Calculated properties

When an In atom (bonded to 5 O and 1 H; to 6 O without the defect; 1.95 Å from the defect) at an O vacancy holding one H (charge +1; as H on metal; the missing O was bonded to 3 In and 1 Ga; nearest metals In at 1.9 Å, In at 2.1 Å, Ga at 2.4 Å, In at 2.4 Å and Ga at 3.3 Å) in amorphous InGaZnO4 is calculated with r2SCAN meta-GGA (remark: not checked against measurements; a learned potential made the glass; includes a lasting rearrangement of the glass; without the cell's charged background, about 0.2 eV higher per unit of positive charge; with the core hole its sign may differ), the initial-state In 1s core-level binding energy shift relative to the In average in the defect-free film is 0.07 eV and the In 1s BE shift (initial state only, same atom, defective minus pristine) is 0.33 eV.